With LDA, we obtain for the (101̄0) surface plane of hexagonal ZrSiC₂ (P6₃mc) (film 11.4 angstroms in thickness) (remark: doubtful: it includes the strain energy of another functional's geometry) a surface energy γ of 1.35 J m-2.
With B3LYP, we obtain for a neutral Al vacancy in ScGa2AlO6 (R3) (40-atom cell) a calculated largest spacing between adjacent energy levels near the Fermi level of 3.950 eV, a calculated gap between the highest occupied and lowest unoccupied levels of 1.753 eV, a total spin moment m_s of the cell of 3 μB and a largest on-site spin moment of 0.493 μB.
With rev-vdW-DF2, we obtain for WHfSTe3 (P3m1) a lattice parameter a of 3.604 Å and a lattice parameter c of 13.65 Å.
Calculations on the (100) surface plane of β-PdBi₂ (film 6.7 angstroms in thickness) with PBE yield a nearest-neighbor distance averaged over all atoms of 2.831 Å, an extent of the slab's atomic coordinates along the surface normal of 5.080 Å and a min. internuclear distance of 2.787 Å.
Calculations on the point defect Cd_In in orthorhombic indium(I) bromide (Cmcm) (1/12 substitution) with PBEsol yield a lattice parameter a of 4.560 Å, a unit-cell parameter b of 12.04 Å, a lattice parameter c of 4.300 Å, a doped-site bond distance d_avg, averaged over the 9 nearest neighbours of 3.286 Å and a volume change per atom of -2.962 %.
Calculations on a neutral Mo-on-Hf antisite in HfZrWMo3 (R3m) (24-atom cell, from the pure elements) with PET-OMAD-S (machine-learned potential) yield a formation energy of 1.63 eV.
Calculations on the point defect V_Sc× (site 1 of 2) in monoclinic ordered Sc₀.₈Al₀.₂N (C2/m) (cell size N_atoms = 30) with PBEsol (remark: doubtful) yield a total spin moment m_s of the cell of 1.024 μB.
Calculations on the (010) surface plane of monoclinic ordered Hf₀.₅Ti₀.₅N (C2/m) (film 4.6 angstroms in thickness) with PET-OMAD-S (machine-learned potential) yield a surface energy γ of 2.97 J m-2.
Calculations on the (101) surface plane of tetragonal CuIr₂ (I4/mcm) (film 7.1 angstroms in thickness) with PW91 yield a calculated energy gap of 0.00 eV.
Calculations on zinc rhodium oxide spinel with MACE-MPA-0 (machine-learned potential) yield a formation energy of -1.05 eV/atom.
With PBEsol, we obtain for the (010) surface plane of monoclinic In₄O₃Te₃ (Cm) (film 4.2 angstroms in thickness) a nearest-neighbor distance averaged over all atoms of 2.305 Å, an extent of the slab's atomic coordinates along the surface normal of 3.776 Å and a min. internuclear distance of 2.062 Å.
Calculations on monoclinic BiSbSTe₂ (C2/m) with MACE-MPA-0+D3(BJ) (machine-learned potential) yield an atomic volume of 30.1 A^3/atom.